Calculations on the band of the Si-H stretch of SiH bonded to Ge and two Si (one mode per cell) at the reacting site before the step SiH2Cl2(g) → SiHCl2* + H* (at two bonded surface atoms (bare Ge and bare Ge)) on Si(110) covered with hydrogen except at the reacting site (1.3 nm² cell) with PBEsol (remark: not checked against measurements) yield an integrated IR absorption intensity per cell, polarised along the surface normal of 6.6 km/mol.